Calculations on GaAcSrS₄ (space group P2₁/m) with r²SCAN+rVV10 shifted to the HSE06 gap yield a refractive index for 589 nm light polarised parallel to the b-axis of 2.36, a refractive index at 589 nm for light polarized at 47° to a of 2.38 and a n(589 nm) at 30° from c of 2.41.
With DFT-r2SCAN, we obtain for Au₃PdY₄ (space group Pmm2) a second-order elastic constant C44 of 32.8 GPa, a second-order elastic constant C55 of 8.9 GPa and a second-order elastic constant C66 of 43.4 GPa.
Calculations on ordered Mg₁.₅Zn₀.₅Sn (space group Ibam) with DFT-r2SCAN yield an Im ε_inter at ħω = 0.5 eV of 31, an Im ε_inter at ħω = 0.75 eV of 18, an Im ε_inter at ħω = 1 eV of 12, an Im ε_inter at ħω = 1.25 eV of 9.8, an Im ε_inter at ħω = 1.5 eV of 11 and an Im ε_inter at ħω = 2 eV of 46.
With DFT-r2SCAN, we obtain for Dy₂GeTaN₅ (space group Cmc2₁) an effective mass of holes in the c direction of 0.61 mₑ, a hole effective mass along the a axis of 0.82 mₑ and a b-axis hole effective mass of 1.8 mₑ.
Calculations on Pd5PtAg4 (space group P4/mmm) with DFT-r2SCAN yield a modulus of rigidity of 48.9 GPa, a Young's modulus of elasticity of 133 GPa, a ν of 0.36, a crystal density of 12.2 g/cc, a hydrostatic bulk modulus of 153 GPa and a universal elastic anisotropy (AU) of 1.1.
With DFT-r2SCAN, we obtain for Ni₆La₁₂Sb (space group Im3̄) a theoretical electronic band gap of 0.0 eV.
With r²SCAN+rVV10 shifted to the HSE06 gap, we obtain for MnSeS (space group R3m) a refractive index at 589 nm (E ⊥ c) of 4.21 and a refractive index nc at 589 nm of 3.64.
Calculations on RhLa₂As₂ (space group P6₃/mmc) with r²SCAN+rVV10 yield an electric field gradient (EFG) Vzz at lanthanum nuclei of -3.36 ×10²¹ V/m², a η of the EFG at La of 0.00, a magnitude of e²qQ/h at the La site of 16.7 MHz, a highest ν_NQR(La) of 3.58 MHz, an electric field gradient (EFG) Vzz at rhodium nuclei of 6.20 ×10²¹ V/m² and a η of the EFG at Rh of 0.00.
Calculations on FrVCl3 (space group P63/mmc) with r²SCAN+U+rVV10 yield a mh* (ab plane) of 25 mₑ and an effective mass of holes in the c direction of 11 mₑ.
With r²SCAN+U, we obtain for MnCa₂F₆ (space group P4₂/mnm) a mean combined spin moment of each Mn atom and the polarization it induces of 5 Bohr magnetons.
Calculations on Ce5AmN6 (space group C2/m) with DFT-r2SCAN yield a number of electrons in occupied 5f states per Am atom of 6.4, a barycentre of the filled part of the Am 5f band referenced to the Fermi energy of -0.65 eV, a number of electrons in occupied 2p states per N atom of 3.9 and a barycentre of the filled part of the N 2p band referenced to the Fermi energy of -2.86 eV.
With DFT-r2SCAN, we obtain for Ga₆PtPdBa₂ (space group R3̄m) an E_f of -0.6 eV/atom.
Calculations on In₃Ni₂Ti₃ (space group P6̄2m) with DFT-r2SCAN yield a Ti 3d contribution to N(EF) in states per eV per Ti atom of 1.03, a Ni 3d contribution to N(EF) in states per eV per Ni atom of 0.60, an In 5s contribution to N(EF) in states per eV per In atom of 0.022 and an In 5p contribution to N(EF) in states per eV per In atom of 0.17.
Calculations on HoH₂Br (space group R3̄m) with r²SCAN+rVV10 yield an electron band mass of 0.81 mₑ.
With DFT-r2SCAN, we obtain for Mg2CuAl3 (space group P63/mmc) an Im ε_inter at ħω = 3 eV of 12 and an Im ε_inter at ħω = 5 eV of 3.1.
With DFT-r2SCAN, we obtain for VY₆O₁₂ (space group R3̄) a product of resistivity and electron mean free path along the least favourable axis of 105 ×10⁻¹⁶ Ω m² and a degree of spin polarization of the current of -100 %.
With DFT-r2SCAN, we obtain for PtMg₂Ge₂ (space group C2/m) a Pt 5d contribution to N(EF) in states per eV per Pt atom of 0.20, a Ge 4s contribution to N(EF) in states per eV per Ge atom of 0.030 and a Ge 4p contribution to N(EF) in states per eV per Ge atom of 0.40.
With r²SCAN+rVV10 shifted to the HSE06 gap, we obtain for AgK₅O₂Cl₂ (space group Cmmm) a real part of the refractive index for E ∥ a at 589 nm of 1.76, a refractive index for 589 nm light polarised parallel to the b-axis of 1.68 and a refractive index nc at 589 nm of 1.68.
Calculations on K4TlF5 (space group Immm) with r²SCAN shifted to the HSE06 gap yield a refractive index n (λ → ∞) of 1.56, a clamped-ion dielectric permittivity ε(∞) of 2.43, a refractive index at 589 nm of 1.58, a Δn(λ → ∞) of 0.021, an optical birefringence at 589 nm of 0.029 and an Abbe number (νd) of 33.
Calculations on FeNb₂Si₃ (space group P6₃/mmc) with DFT-r2SCAN yield an Im ε_inter at ħω = 0.5 eV of 70, an Im ε_inter at ħω = 0.75 eV of 45, an Im ε_inter at ħω = 1 eV of 27, an Im ε_inter at ħω = 1.25 eV of 21, an Im ε_inter at ħω = 1.5 eV of 23 and an Im ε_inter at ħω = 2 eV of 28.
With r²SCAN+rVV10, we obtain for BiAuNaK (space group P2₁/m) an electron band mass of 0.28 mₑ.
Calculations on Cd₃CuRb₄F₁₂ (space group I4/mmm) with DFT-HSE06 yield a theoretical electronic band gap of 4.0 eV.
Calculations on UPb₂CaO₆ (space group P2₁/c) with DFT-r2SCAN yield an energy above the ground-state hull of 61 meV/atom, a cohesive energy (E_coh) of 5.55 eV/atom, a crystal density of 8.32 g/cc and a heat of formation with spin-orbit effects included of -2.488 eV/atom.
Calculations on Ca₆AsN₂Br₃ (space group C2/m) with DFT-r2SCAN yield an electron effective mass along a direction 9° from [101̄] of 0.60 mₑ, an electron effective mass along a direction 4° from [101] of 0.68 mₑ and an electron effective mass along the b axis of 0.73 mₑ.
Calculations on NpCoCaO₆ (space group P3̄1c) with r²SCAN with spin–orbit coupling yield a valence-band spin splitting of 0.00 meV, a linear spin-splitting coefficient for holes of 0.00 eV Å, a SOC-induced conduction-band spin splitting of 0.00 meV and a spin-splitting parameter α of the conduction band of 0.00 eV Å.
With DFT-r2SCAN, we obtain for Al₅CuMo₂ (space group P4/mmm) an Im ε_inter at ħω = 3 eV of 23 and an Im ε_inter at ħω = 5 eV of 15.
With DFT-r2SCAN, we obtain for Ba2PdGa5 (space group Cmcm) an Im ε_inter at ħω = 0.5 eV of 77, an Im ε_inter at ħω = 0.75 eV of 52, an Im ε_inter at ħω = 1 eV of 42, an Im ε_inter at ħω = 1.25 eV of 32, an Im ε_inter at ħω = 1.5 eV of 24 and an Im ε_inter at ħω = 2 eV of 19.
With r²SCAN+U, we obtain for NpCrYO₆ (space group P3̄1c) a closest Cr–O contact distance of 1.99 Å, a closest Np–O contact distance of 2.07 Å and a closest Y–O contact distance of 2.30 Å.
With r²SCAN+rVV10 shifted to the HSE06 gap, we obtain for C7H8ClNOZn (space group P212121) an energy at which direct absorption first reaches 1 per micrometre of 4.79 eV, a theoretical absorption onset relative to the band gap of 0.24 eV, an energy at which direct absorption first reaches 10 per micrometre of 4.93 eV, an α at 589 nm (direct transitions only) of 0.00 per μm and a limiting efficiency of a 0.5-micrometre-thick solar cell based on the direct absorption spectrum of 0.0 %.
Calculations on Au4InSb2 (space group P-1) with DFT-r2SCAN yield an electric field gradient (EFG) Vzz at indium nuclei of 12.4 ×10²¹ V/m², a η of the EFG at In of 0.91, a magnitude of e²qQ/h at the In site of 231 MHz and a highest ν_NQR(In) of 35.7 MHz.
Calculations on ZnLa₅ (space group C2/m) with DFT-r2SCAN yield a total magnetic moment per atom of 0.0 μB/atom.
With r²SCAN+U+rVV10, we obtain for Cs3Mo2Cl9 (space group P63/mmc) a total magnetic moment per atom of 0.0 μB/atom.